DFT results

Crystal & Space group & Method & Result & experimental value \\
\hline
spinel manganese gallate & - & r2SCAN+U & volumetric mass density 5.68 g cm⁻³; formation energy with respect to competing phases -48 meV/atom & - \\
Cu2HfI6 & P1 & r2SCAN+D4 & volumetric mass density 5.55 g cm⁻³; formation energy with respect to competing phases -3 meV/atom & - \\
AlCuCa & P$\bar{6}$m2, No. 187 & r²SCAN & volumetric mass density 3.39 g cm⁻³; formation energy with respect to competing phases 104 meV/atom; cohesive energy per atom 3.38 eV per atom; density of states at the Fermi level 0.57 per eV per atom & - \\
monoclinic GdBi$_7$MnGe$_7$Te$_{20}$ & Cm & r2SCAN+rVV10 & volumetric mass density 7.00 g cm⁻³; formation energy with respect to competing phases 43 meV/atom; cohesive energy per atom 3.16 eV per atom & - \\
KMn$_2$P$_3$O$_{12}$ & P2$_1$3, No. 198 & r2SCAN+U & volumetric mass density 3.31 g cm⁻³; formation energy with respect to competing phases 22 meV/atom & - \\
Fe$_3$Ni$_3$Tl$_2$Te$_6$ & P$\bar{6}$, No. 174 & r²SCAN & volumetric mass density 7.54 g cm⁻³; formation energy with respect to competing phases 43 meV/atom; cohesive energy per atom 3.44 eV per atom; density of states at the Fermi level 0.32 per eV per atom & - \\
Ba$_{10}$Ge$_2$O$_{11}$ & R$\bar{3}$m, No. 166 & r2SCAN+rVV10 & volumetric mass density 5.88 g cm⁻³; formation energy with respect to competing phases 55 meV/atom; cohesive energy per atom 5.28 eV per atom & - \\
Cu$_2$GeTe$_3$ (copper germanium telluride) & Cc, No. 9 & r2SCAN+rVV10 & volumetric mass density 6.11 g cm⁻³; formation energy with respect to competing phases 17 meV/atom; cohesive energy per atom 3.40 eV per atom & Cu2GeTe3 (phase not stated): density 5.92 g/cm³ \\
VAl$_2$O$_4$ & Pnma, No. 62 & r2SCAN+U & volumetric mass density 3.92 g cm⁻³; formation energy with respect to competing phases 95 meV/atom & - \\
InSc$_2$Ge$_2$ & P4/mbm, No. 127 & r²SCAN & volumetric mass density 5.88 g cm⁻³; formation energy with respect to competing phases 70 meV/atom; cohesive energy per atom 4.29 eV per atom; density of states at the Fermi level 0.53 per eV per atom & - \\
Pa$_2$Pt$_2$Y$_2$Ce$_7$O$_{24}$ & Cm, No. 8 & r²SCAN & volumetric mass density 8.13 g cm⁻³; formation energy with respect to competing phases 25 meV/atom; cohesive energy per atom 6.91 eV per atom & - \\
Li$_2$ZrN$_2$ (lithium zirconium nitride) & R$\bar{3}$m, No. 166 & r²SCAN & volumetric mass density 4.22 g cm⁻³; cohesive energy per atom 4.63 eV per atom & - \\
Re$_2$VN$_2$ & P6$_3$/mmc, No. 194 & r²SCAN & volumetric mass density 14.61 g cm⁻³; formation energy with respect to competing phases -13 meV/atom; cohesive energy per atom 6.48 eV per atom; density of states at the Fermi level 0.26 per eV per atom & - \\
SeO$_2$ (selenium dioxide) & Pna2$_1$, No. 33 & r2SCAN+rVV10 & volumetric mass density 4.05 g cm⁻³; formation energy with respect to competing phases 46 meV/atom; cohesive energy per atom 3.51 eV per atom & SeO2 (selenolite, tetragonal, P42/mbc): density 4.161 g/cm³ (299 K, X-ray diffraction) \\
Cd$_4$B$_6$O$_{13}$ & I$\bar{4}$3m, No. 217 & r²SCAN & volumetric mass density 5.04 g cm⁻³; formation energy with respect to competing phases 24 meV/atom; cohesive energy per atom 5.56 eV per atom & - \\
SnTe (tin telluride) & Pnma, No. 62 & rev-vdW-DF2 & volumetric mass density 6.36 g cm⁻³; density of states at the Fermi level 0.01 per eV per atom & SnTe (cubic, Fm-3m): density 6.45 g/cm³ \\
TaLi$_5$O$_5$ & C2/m, No. 12 & r²SCAN & volumetric mass density 4.60 g cm⁻³; formation energy with respect to competing phases 4 meV/atom; cohesive energy per atom 5.24 eV per atom & - \\
AlBe$_2$YB$_{12}$ & C2/c, No. 15 & r²SCAN & volumetric mass density 3.28 g cm⁻³; formation energy with respect to competing phases 87 meV/atom; cohesive energy per atom 5.78 eV per atom; density of states at the Fermi level 0.04 per eV per atom & - \\
Cu$_2$HfP$_2$ & P$\bar{3}$m1, No. 164 & r²SCAN & volumetric mass density 8.03 g cm⁻³; formation energy with respect to competing phases -64 meV/atom; cohesive energy per atom 4.90 eV per atom; density of states at the Fermi level 0.10 per eV per atom & - \\
KSc9Mg9B30 & P31m & LDA & volumetric mass density 2.79 g cm⁻³; formation energy with respect to competing phases 30 meV/atom; density of states at the Fermi level 0.24 per eV per atom & - \\
ZnCuThBaSi$_2$ & P2$_1$/m, No. 11 & r²SCAN & volumetric mass density 6.61 g cm⁻³; formation energy with respect to competing phases 67 meV/atom; cohesive energy per atom 4.29 eV per atom; density of states at the Fermi level 0.47 per eV per atom & - \\
Hf$_3$TeSe & I4mm, No. 107 & GGA-PBEsol & volumetric mass density 11.28 g cm⁻³; formation energy with respect to competing phases 28 meV/atom; density of states at the Fermi level 0.42 per eV per atom & - \\
ZrYKO$_4$ & P$\bar{4}$2$_1$m, No. 113 & GGA-PBEsol & volumetric mass density 4.49 g cm⁻³; formation energy with respect to competing phases 20 meV/atom & - \\
Ca2YAl3Hf2O12 & I41/acd & r²SCAN & volumetric mass density 5.51 g cm⁻³; formation energy with respect to competing phases -14 meV/atom; cohesive energy per atom 6.88 eV per atom & - \\